Calculations on ilmenite TiFeO3 [R-3] (under biaxial strain of +1% in the (0001) plane) with vdW-DF-C09 yield a magnetic moment per atom of 0.80 Bohr magnetons per atom. With PBE+U, we obtain for Sr2GdSb2As2 [Fdd2] a magnetic moment per atom of 0.00 Bohr magnetons per atom. Calculations on TiV3O8 [Cmmm] with DFT (PBE) yield a magnetic moment per atom of 0.25 Bohr magnetons per atom. With PBE+U, we obtain for In2Fe3AlO9 [Cmcm] a magnetic moment per atom of 0.00 Bohr magnetons per atom. Calculations on MoVSe4 [P-6m2] (in the MoVS4 lattice) with rev-vdW-DF2 yield a magnetic moment per atom of 0.06 Bohr magnetons per atom. Calculations on CoNi [P4/mmm] with DFT-LDA yield a magnetic moment per atom of 1.09 Bohr magnetons per atom. Experiment gives CoNi (Fm-3m) a saturation moment per atom of 1.2 μB (extrapolated to 0 K and infinite field, magnetic induction). With DFT-LDA, we obtain for Fe7Ni [Im-3m] a magnetic moment per atom of 2.14 Bohr magnetons per atom. With vdW-DF-cx, we obtain for MgCu3O4 [P-43m] (under 16 GPa pressure) a magnetic moment per atom of 0.00 Bohr magnetons per atom.